With r²SCAN, we obtain for a Si vacancy near the SiO2/4H-SiC interface, with SiO2 on both polar faces (in 4H-SiC at a depth of 1.3 Å from its C-face (000-1) interface with SiO2 (no. 2), 4 C in the site's first shell) (remark: one site in one model; the defect moves or rebonds away from this site; the same calculation in HSE06 missed its lab check) an E(+2/+1) − EV in terms of the 4H-SiC valence band edge of 0.80 eV and an E(+1/-1) − EV in terms of the 4H-SiC valence band edge of 2.12 eV.